Compound	Space group	Case	Method	Remark	Substitution energy [eV]
HfZrCN	P3m1	S_N, 1 out of 9	LDA	-	1.81
PbSb₂Te₄	R3̄m	Cl_Te (3-fold site), 1 out of 16	rev-vdW-DF2	-	-0.32
Ta₂NbC₃	P3̄m1	N_C (next to 3 Nb and 3 Ta), 1 out of 12	SevenNet-l3i5 (machine-learned potential)	-	-0.77
Ba₂ZrTiO₆	Fm3̄m	N_O, 1 out of 24	SevenNet-0 (machine-learned potential)	-	4.92
GaAlO₃	R3c	Cd_Ga, 1 out of 8	MACE-MPA-0 (machine-learned potential)	-	3.54
Cd₆SSe₅	R3	Sb_Cd (site 3 of 4), 1 out of 12	PBEsol	doubtful: it includes the strain energy of another functional's geometry	2.48
face-centered cubic palladium	-	Pt_Pd, 1 out of 27	PBE	-	-0.09
hexagonal sodium phosphide	P6₃/mmc	Te_P, 1 out of 6	r2SCAN	doubtful	-0.45